Calculated properties

According to DFT (r2SCAN), SnSi2O6 in C2/c has an average phonon frequency of the Sn atoms of 212 cm^-1, an average phonon frequency of the Si atoms of 594 cm^-1 and an average phonon frequency of the O atoms of 525 cm^-1.
According to r2SCAN+rVV10, the yttrium indium sulfide YInS3 in P21/m has an average phonon frequency of the Y atoms of 145 cm^-1, an average phonon frequency of the In atoms of 117 cm^-1 and an average phonon frequency of the S atoms of 230 cm^-1.
At the r2SCAN+U level, the zinc cobalt fluoride ZnCo3F8 in C222 shows an average phonon frequency of the Zn atoms of 191 cm^-1, an average phonon frequency of the Co atoms of 212 cm^-1 and an average phonon frequency of the F atoms of 294 cm^-1.
At the r2SCAN+rVV10 level, ordered InSb0.125As0.875 in F-43m shows an arithmetic mean of the phonon frequencies of 142 cm^-1, a Debye temperature θD from the average phonon frequency of 273 K, a largest gap in the phonon spectrum of 0 cm^-1, a ZPVE of 26.5 meV/atom and a specific heat cv at 298 K of 0.243 kJ/(kg K).
According to DFT (r2SCAN), the Co-Pt compound Co3Pt5 in Cmmm has an average phonon frequency of the Co atoms of 176 cm^-1 and an average phonon frequency of the Pt atoms of 125 cm^-1.
At the DFT (r2SCAN) level, BaPd(SeO3)2 in C2/c shows an average phonon frequency of the Ba atoms of 90 cm^-1, an average phonon frequency of the Pd atoms of 189 cm^-1, an average phonon frequency of the Se atoms of 243 cm^-1 and an average phonon frequency of the O atoms of 425 cm^-1.
According to DFT (r2SCAN), NaH2PO4·2H2O in P212121 has an average phonon frequency of the Na atoms of 184 cm^-1, an average phonon frequency of the H atoms of 1658 cm^-1, an average phonon frequency of the P atoms of 627 cm^-1 and an average phonon frequency of the O atoms of 451 cm^-1.
According to DFT (r2SCAN), Sm3FeAlS7 in P63 has an average phonon frequency of the Sm atoms of 102 cm^-1, an average phonon frequency of the Fe atoms of 134 cm^-1, an average phonon frequency of the Al atoms of 341 cm^-1 and an average phonon frequency of the S atoms of 239 cm^-1.
According to DFT (r2SCAN), the silver palladium ruthenium fluoride Ag2PdRuF8 in P-1 has an average phonon frequency of the Ag atoms of 83 cm^-1, an average phonon frequency of the Pd atoms of 175 cm^-1, an average phonon frequency of the Ru atoms of 264 cm^-1 and an average phonon frequency of the F atoms of 291 cm^-1.
At the DFT (r2SCAN) level, Ti3Ni20B6 in Fm-3m shows an average phonon frequency of the Ti atoms of 217 cm^-1, an average phonon frequency of the Ni atoms of 221 cm^-1 and an average phonon frequency of the B atoms of 507 cm^-1.
According to r2SCAN+rVV10, InGaSeS2 in Cmc21 has an average phonon frequency of the In atoms of 116 cm^-1, an average phonon frequency of the Ga atoms of 180 cm^-1, an average phonon frequency of the Se atoms of 151 cm^-1 and an average phonon frequency of the S atoms of 247 cm^-1.
According to DFT (r2SCAN), PtGeSe in Pca21 has an average phonon frequency of the Pt atoms of 136 cm^-1, an average phonon frequency of the Ge atoms of 206 cm^-1 and an average phonon frequency of the Se atoms of 189 cm^-1.
At the r2SCAN+rVV10 level, BaAu2GeS4 in I222 shows an average phonon frequency of the Ba atoms of 68 cm^-1, an average phonon frequency of the Au atoms of 75 cm^-1, an average phonon frequency of the Ge atoms of 205 cm^-1 and an average phonon frequency of the S atoms of 254 cm^-1.
At the r2SCAN+rVV10 level, the barium tin sulfide BaSn3S6 in P21/m shows an average phonon frequency of the Ba atoms of 92 cm^-1, an average phonon frequency of the Sn atoms of 115 cm^-1 and an average phonon frequency of the S atoms of 218 cm^-1.
At the r2SCAN+U level, CrSiF6 in P-1 shows an average phonon frequency of the Cr atoms of 230 cm^-1, an average phonon frequency of the Si atoms of 561 cm^-1 and an average phonon frequency of the F atoms of 358 cm^-1.
At the DFT (r2SCAN) level, the vanadium nickel silicide VNiSi in Pnma shows an average phonon frequency of the V atoms of 225 cm^-1, an average phonon frequency of the Ni atoms of 227 cm^-1 and an average phonon frequency of the Si atoms of 363 cm^-1.
According to DFT (r2SCAN), SrVO3Cl in Pnma has an average phonon frequency of the Sr atoms of 108 cm^-1, an average phonon frequency of the V atoms of 372 cm^-1, an average phonon frequency of the O atoms of 442 cm^-1 and an average phonon frequency of the Cl atoms of 165 cm^-1.
According to DFT (r2SCAN), polar orthorhombic ZrO2 has an average phonon frequency of the Zr atoms of 226 cm^-1 and an average phonon frequency of the O atoms of 446 cm^-1.
According to DFT (r2SCAN), α-Na3PO4 in P-421c has an average phonon frequency of the Na atoms of 195 cm^-1, an average phonon frequency of the P atoms of 638 cm^-1 and an average phonon frequency of the O atoms of 476 cm^-1.
According to r2SCAN+rVV10, the Mg-Sn-Bi compound MgSnBi2 in I-42d has an arithmetic mean of the phonon frequencies of 120 cm^-1, a Debye temperature θD from the average phonon frequency of 230 K, a largest gap in the phonon spectrum of 64 cm^-1, a ZPVE of 22.3 meV/atom and a specific heat cv at 298 K of 0.171 kJ/(kg K).
At the DFT (r2SCAN) level, Sr4Ir6O19 in I23 shows an average phonon frequency of the Sr atoms of 113 cm^-1, an average phonon frequency of the Ir atoms of 193 cm^-1 and an average phonon frequency of the O atoms of 439 cm^-1.
According to DFT (r2SCAN), the strontium gallium ruthenium oxide Sr6Ga2RuO12 in C2/m has an average phonon frequency of the Sr atoms of 136 cm^-1, an average phonon frequency of the Ga atoms of 231 cm^-1, an average phonon frequency of the Ru atoms of 278 cm^-1 and an average phonon frequency of the O atoms of 373 cm^-1.
At the DFT (r2SCAN) level, the strontium holmium niobium oxide Sr2HoNbO6 in P21/c shows an average phonon frequency of the Sr atoms of 129 cm^-1, an average phonon frequency of the Ho atoms of 147 cm^-1, an average phonon frequency of the Nb atoms of 252 cm^-1 and an average phonon frequency of the O atoms of 385 cm^-1.
At the r2SCAN+rVV10 level, the barium manganese selenide BaMnSe2 in P21/c shows an average phonon frequency of the Ba atoms of 88 cm^-1, an average phonon frequency of the Mn atoms of 158 cm^-1 and an average phonon frequency of the Se atoms of 125 cm^-1.